Pt2B [P63/mmc], (0001)-plane biaxial strain: +0.75% by GGA-PBEsol → mean atomic volume 12.6 Å³/atom